First-principles data

According to rev-vdW-DF2//r2SCAN+rVV10, the reaction Hf(NMe2)3* → Hf(NMe2)2* + NMe2* (further dissociation; following Hf(NMe2)4 → Hf(NMe2)3* + NMe2*; the grafted Hf is bonded to three Ge of the surface) on bare Ge(100), with buckled dimers (p(2×2)) (1.28 nm² cell) (remark: not checked against measurements) has an energy of the products relative to the reactants of 2.00 eV and a reaction energy for forming the product at the most favorable site found of 1.23 eV.

At the optB88-vdW//r2SCAN+rVV10 level, the reaction SnCl4 → SnCl3* + Cl* (opening one of the surface's Si-O bonds) on dried non-crystalline SiO2 featuring exposed, strained Si sites and free OH groups at an areal density of 1.4 nm⁻² (1.45 nm² periodic slab model) (remark: not checked against measurements; one patch of a glass that a learned potential made; the slab has a lower form) shows an adsorbed-product state energy with respect to the isolated reactants of -2.41 eV.

At the optB88-vdW//rev-vdW-DF2 level, *N(CH3)2 → *CH3NCH2 + *H on the Al/Co-terminated CoAl(110) facet (remark: not checked against measurements) shows a reaction energy at infinite separation of the adsorbed species of -0.68 eV.

At the optB88-vdW//rev-vdW-DF2 level, the Langmuir–Hinshelwood reaction between MoO(NH)Cl2* and H* giving MoO(NH)Cl* and HCl* on Mo/N-terminated beta-Mo2N(001) (remark: this method puts whole depositions too far uphill) shows a reaction energy at infinite separation of the adsorbed species of 2.26 eV.

According to RPBE//rev-vdW-DF2, the splitting of surface-bound Si2H6 into 2 surface-bound SiH3 fragments on ruthenium(0001) with a pre-existing oxygen coverage of 5.9 atoms per nm² (periodic surface cell of 1.02 square nanometres) (remark: not checked against measurements; an adsorbate has partly split; it may split as it lands) has a reaction energy at infinite separation of the adsorbed species of -0.15 eV.

According to HSE06-D3(BJ)//r2SCAN+rVV10, the reaction Sn (second layer) + Si (top layer) → Sn (top layer) + Si (second layer) (direct exchange between the top two layers; the two bonded atoms swap places directly, with no adatom or vacancy to help) on H-terminated Si(001)-(2×1) under +1.5% in-plane strain (2.44 nm² simulation cell) (remark: not checked against measurements) has an energy of the products relative to the reactants of 0.11 eV.

According to optB88-vdW//rev-vdW-DF2, the reaction CNH2* → CNH* + H* on Si-terminated ZrSi2(021) (axes c < a < b) (remark: not checked against measurements) has a reaction energy at infinite separation of the adsorbed species of -0.29 eV.

At the rev-vdW-DF2 level, Me-amd* + SiI2* formation from SiI2N(C(CH3)(NCH3))(CH3)* on (110)-oriented, Ru/Si-terminated RuSi in its CsCl-type phase (Me-amd: N,N'-dimethylacetamidinate) (remark: not checked against measurements) shows a reaction energy at infinite separation of the adsorbed species of 0.27 eV.